Calculated properties

amorphous InGaZnO4, O atom (bonded to 2 In and 2 Ga; 3.15 Å from the defect) at an O vacancy (charge 0; the missing O was bonded to 1 In, 1 Ga and 2 Zn; nearest metals Zn at 1.5 Å, Ga at 2.0 Å, Zn at 2.3 Å, In at 2.9 Å and Ga at 3.3 Å) by r2SCAN (remark: not checked against measurements; a learned potential made the glass; with the core hole its sign may differ) => initial-state O 1s core-level shift (CLS) from the mean O binding energy in the defect-free film -0.16 eV, initial-state contribution to the O 1s binding energy shift, referenced to the same atom with no defect present 0.01 eV